amorphous InGaZnO_x (In/Ga/Zn molar ratio 3/1/1), In atom (neighbours O at 2.02, 2.11, 2.19 and 2.19 Å; H at 1.91 Å; nearest metal In at 3.04 Å; 1.91 Å from the defect) at interstitial H (charge -1; as H on metal; nearest metals In at 1.9 Å, In at 1.9 Å, Ga at 2.7 Å, Zn at 3.0 Å and Zn at 3.0 Å) by LAK ΔSCF on r²SCAN geometries (remark: not checked against measurements; a learned potential made the glass; usually not the lowest form at this charge; includes a lasting rearrangement of the glass; without the cell's charged background, about 0.2 eV higher per unit of positive charge) -> indium 3d core-level binding energy minus its mean value in the film without defects 0.03 eV
amorphous InGaZnO_x (In/Ga/Zn molar ratio 5/1/6), In atom (neighbours O at 2.03, 2.13, 2.22 and 2.24 Å; H at 1.85 Å; nearest metal Ga at 2.85 Å; 1.85 Å from the defect) at an O vacancy holding one H (charge -1; as H on metal; the missing O was bonded to 1 In, 1 Ga and 2 Zn; nearest metals Zn at 2.0 Å, In at 2.1 Å, Zn at 2.3 Å, Ga at 2.4 Å and Zn at 2.9 Å) by r²SCAN ΔSCF (remark: not checked against measurements; a learned potential made the glass; it may ionize in a larger cell; metals trap two of the electrons, and in HSE06 such forms are almost never as stable as charge +1; without the cell's charged background, about 0.2 eV higher per unit of positive charge) -> indium 3d core-level binding energy minus its mean value in the film without defects -0.17 eV
amorphous InGaZnO_x (In/Ga/Zn molar ratio 4/1/1), nearest metal to an H on metal at interstitial H (charge -1) by r²SCAN ΔSCF (remark: not checked against measurements; a learned potential made the glass; without the cell's charged background, about 0.2 eV higher per unit of positive charge; some sites aren't minima in HSE06; some sites include a lasting rearrangement of the glass; most sites probably have a lower form) -> avg. ΔBE(In 3d) (11 In sites, vs. mean In BE of the defect-free film) -0.10 eV, lowest In 3d chemical shift from the mean indium binding energy in the defect-free film (11 sites where the atom is indium) -0.42 eV, In 3d core-level binding energy shift relative to the In average in the defect-free film (maximum over 11 sites where the atom is In) 0.17 eV, In 3d XPS binding energy shift from the indium average of the defect-free film, mean of the 5 sites coordinated to 4 O and 1 H -0.08 eV, In 3d XPS binding energy shift from the indium average of the defect-free film, mean of the 6 sites coordinated to 5 O and 1 H -0.13 eV
amorphous-phase InGaZnO4, In atom (neighbours O at 2.05, 2.09, 2.36 and 2.43 Å; H at 1.69 Å; nearest metal Ga at 3.12 Å; 1.69 Å from the defect) at an O vacancy holding two H (charge 0; as two H on metals; the missing O was bonded to 2 In and 1 Ga; nearest metals In at 2.0 Å, Ga at 2.0 Å, In at 2.9 Å, Ga at 3.6 Å and Ga at 3.9 Å) by HSE06 ΔSCF on r²SCAN geometries (remark: not checked against measurements; a learned potential made the glass; includes a lasting rearrangement of the glass) -> indium 3d core-level binding energy minus its mean value in the film without defects -0.30 eV
amorphous InGaZnO_x (In/Ga/Zn molar ratio 3/1/2), In atom (with a share of the trapped electrons; neighbours O at 2.09, 2.23 and 2.27 Å; nearest metal In at 2.90 Å; 3.72 Å from the defect) at interstitial H (charge -1; as a hydroxyl; nearest metals Zn at 2.3 Å, Ga at 2.4 Å, Zn at 2.7 Å, In at 2.8 Å and Ga at 2.8 Å) by LAK ΔSCF on r²SCAN geometries (remark: not checked against measurements; a learned potential made the glass; it may ionize in a larger cell; metals trap two of the electrons, and in HSE06 such forms are almost never as stable as charge +1; includes a lasting rearrangement of the glass; without the cell's charged background, about 0.2 eV higher per unit of positive charge) -> indium 3d core-level binding energy minus its mean value in the film without defects -0.41 eV
a-Al2O3/a-InGa3Zn2O8 stack, In atom (bonded to 5 O at 2.07 to 2.46 Å; 0.4 Å into the amorphous InGa3Zn2O8 from the interface) in a stack by HSE06 ΔSCF (remark: atoms' shifts narrowly missed their lab check; one small model of the interface) -> In 3d binding energy shift relative to the average inside the amorphous InGa3Zn2O8 0.09 eV
amorphous InGaZnO_x (In/Ga/Zn molar ratio 3/2/1), In atom (with a share of the trapped electrons; neighbours O at 2.13, 2.17 and 2.18 Å; nearest metal In at 2.87 Å; 2.81 Å from the defect) at interstitial H (charge -1; as a hydroxyl; nearest metals Zn at 2.5 Å, Ga at 2.5 Å, In at 2.7 Å, In at 2.8 Å and Ga at 3.0 Å) by LAK ΔSCF on r²SCAN geometries (remark: not checked against measurements; a learned potential made the glass; metals trap two of the electrons, and in HSE06 such forms are almost never as stable as charge +1; without the cell's charged background, about 0.2 eV higher per unit of positive charge) -> indium 3d core-level binding energy minus its mean value in the film without defects -0.02 eV
amorphous InGaZnO_x (In/Ga/Zn molar ratio 1/1/2), In atom (neighbours O at 2.07, 2.08, 2.25 and 2.26 Å; H at 1.71 Å; nearest metal Zn at 2.96 Å; 1.71 Å from the defect) at an O vacancy holding two H (charge 0; as two H on metals; the missing O was bonded to 2 In and 2 Zn; nearest metals Zn at 2.1 Å, Zn at 2.2 Å, In at 2.2 Å, In at 2.5 Å and Zn at 3.5 Å) by LAK ΔSCF on r²SCAN geometries (remark: not checked against measurements; a learned potential made the glass) -> indium 3d core-level binding energy minus its mean value in the film without defects 0.21 eV
amorphous In-Ga oxide (In:Ga = 3:1), In atom (neighbours O at 2.12, 2.13, 2.27 and 2.34 Å; H at 1.69 Å; nearest metal In at 3.23 Å; 1.69 Å from the defect) at interstitial H (charge -1; as H on metal; nearest metals In at 1.7 Å, Ga at 2.3 Å, In at 3.0 Å, Ga at 3.2 Å and Ga at 3.2 Å) by HSE06 ΔSCF on r²SCAN geometries (remark: not checked against measurements; a learned potential made the glass; the structure isn't a minimum in HSE06; usually not the lowest form at this charge; includes a lasting rearrangement of the glass; without the cell's charged background, about 0.2 eV higher per unit of positive charge) -> indium 3d core-level binding energy minus its mean value in the film without defects 0.04 eV
amorphous In-Ga oxide (In:Ga = 1:1), In atom (neighbours O at 2.04, 2.07, 2.08 and 2.10 Å; nearest metal Ga at 3.14 Å; 2.22 Å from the defect) at an O vacancy (charge +2; the missing O was bonded to 2 In and 1 Ga; nearest metals In at 2.2 Å, In at 2.4 Å, Ga at 2.8 Å, Ga at 3.1 Å and Ga at 3.4 Å) by HSE06 ΔSCF on r²SCAN geometries (remark: not checked against measurements; a learned potential made the glass; includes a lasting rearrangement of the glass; without the cell's charged background, about 0.2 eV higher per unit of positive charge) -> indium 3d core-level binding energy minus its mean value in the film without defects 0.71 eV
amorphous InGaZnO_x (In/Ga/Zn molar ratio 4/2/3), In atom (neighbours O at 2.06, 2.11, 2.17, 2.20 and 2.29 Å; nearest metal In at 3.18 Å), quenched structure 5, no defects by r²SCAN ΔSCF (remark: not checked against measurements; a learned potential made the glass) -> indium 3d core-level binding energy minus its mean value in the film without defects 0.12 eV
amorphous In-Ga oxide (In:Ga = 2:1), In atom (with a share of the trapped electrons; neighbours O at 2.08, 2.12 and 2.22 Å; nearest metal In at 2.79 Å; 1.71 Å from the defect) at an O vacancy (charge 0; the missing O was bonded to 3 In and 1 Ga; nearest metals In at 1.7 Å, In at 2.0 Å, Ga at 2.2 Å, In at 2.7 Å and Ga at 3.3 Å) by r²SCAN ΔSCF (remark: not checked against measurements; a learned potential made the glass; includes a lasting rearrangement of the glass) -> indium 3d core-level binding energy minus its mean value in the film without defects -0.12 eV